Computed values

compound  system  theory  remark  thermochemical threshold energy at 0 K [eV]
dissociative electron ionisation of an isolated Mg(O2CH)2 molecule into Mg(O2CH)⁺, neutral O2CH and 2 outgoing electrons  -  ωB97M-V//ωB97X-D3(BJ)  not checked against measurements  12.58
gas-phase dissociative ionization e⁻ + SiH3CH2SiH2Me → CH3SiH2CH2SiH2 + H⁺ + 2 e⁻  parent molecule: 1,3-disilabutane  ωB97M-V//ωB97X-D3(BJ)  not checked against measurements  17.37
gas-phase dissociative electron attachment e⁻ + MoCp2(OMe) → MoCp(OMe) + Cp⁻  -  ωB97M-V//ωB97X-D3(BJ)  not checked against measurements  1.45
gas-phase dissociative ionization e⁻ + MoCp(NH2) → MoCp⁺ + NH2 + 2 e⁻  -  CCSD(T)//ωB97X-D3(BJ)  not checked against measurements  10.15
gas-phase dissociative electron attachment e⁻ + C3F8 → i-C3F7 + F⁻  parent molecule: octafluoropropane  PBE0-D3(BJ)//ωB97X-D3(BJ)  not checked against measurements  1.58
electron-induced cleavage of a free Mo(C6H6)(CO)2 molecule into neutral Mo(C6H6)(CO), the CO⁺ fragment ion and 2 outgoing electrons  -  B2GP-PLYP-D3(BJ)//ωB97X-D3(BJ)  not checked against measurements  16.21
gas-phase reaction e + SeOF2 → SeF2 + O⁺ + 2e  -  ωB97M-V//ωB97X-D3(BJ)  not checked against measurements  18.19
the gas-phase dissociative ionization e⁻ + ZnCl2(OMe2) → ZnCl2⁺ + Me2O + 2 e⁻  -  PBE0-D3(BJ)//ωB97X-D3(BJ)  not checked against measurements  12.13
the gas-phase dissociative electron attachment e⁻ + GeH(NH2) → GeH⁻ + NH2  -  r²SCAN-D4//ωB97X-D3(BJ)  not checked against measurements  2.31
dissociative electron attachment to gas-phase HfCl2(OH)2 yielding Cl⁻ and HfCl(OH)2  -  r²SCAN-D4//ωB97X-D3(BJ)  not checked against measurements  1.74
the gas-phase dissociative ionization e⁻ + ScH2 → ScH + H⁺ + 2 e⁻  -  ωB97M-V//ωB97X-D3(BJ)  not checked against measurements; a ground state's spin is unsure; spin-contaminated  16.19
gas-phase dissociative electron attachment e⁻ + TiEt → Ti + C2H5⁻  -  CCSD(T)//ωB97X-D3(BJ)  not checked against measurements; a ground state's spin is unsure  1.99